Computed values

| Crystal | Case | Functional | Result |
|---|---|---|---|
| gaseous AsMe2(OEt) | - | PBE0-D3(BJ) | d(As-C), centre to ligand 1.957 angstrom; d(As-O), centre to ligand 1.807 angstrom; IAO atomic charge at the As centre 0.79 e; Q_Bader of the central As 1.19 e |
| gaseous AsMe2(SiMe3) | - | PBE0-D3(BJ) | d(As-C), centre to ligand 1.974 angstrom; d(As-Si), centre to ligand 2.368 angstrom; IAO atomic charge at the As centre 0.23 e; Q_Bader of the central As 0.10 e |
| gaseous AsMe2Cl | - | PBE0-D3(BJ) | d(As-C), centre to ligand 1.954 angstrom; d(As-Cl), centre to ligand 2.203 angstrom; IAO atomic charge at the As centre 0.67 e; Q_Bader of the central As 1.06 e |
| gaseous AsMe2(OH) | - | PBE0-D3(BJ) | d(As-C), centre to ligand 1.952 angstrom; d(As-O), centre to ligand 1.810 angstrom; IAO atomic charge at the As centre 0.80 e; Q_Bader of the central As 1.19 e |
| gaseous AsMe⁻ | doublet, anion of: methylarsenic | ωB97X-D3(BJ) | d(As–C) 2.014 angstrom |